At the PET-OMAD-S (machine-learned potential) level, ordered Ge0.25Si0.75 (space group P-4m2, tetragonal) (+1.2% biaxial strain parallel to (100)) shows a frequency of the lowest Γ-point optical mode (negative values denote imaginary frequencies) of 119.0 cm-1.
At the PET-MAD-S 1.6 (machine-learned potential) level, ordered Si0.5Sn0.5 (space group Pmma, orthorhombic) (-2.4% biaxial strain parallel to (100)) shows a frequency of the lowest Γ-point optical mode (negative values denote imaginary frequencies) of 71.50 cm-1.
According to MACE-MPA-0 (machine-learned potential), FeRuTe4 (space group P2/m, monoclinic) has a frequency of the lowest Γ-point optical mode (negative values denote imaginary frequencies) of 91.60 cm-1.
According to MACE-MPA-0 (machine-learned potential), SnIn7Au4 (space group P-43m, cubic) has a frequency of the lowest Γ-point optical mode (negative values denote imaginary frequencies) of 49.37 cm-1.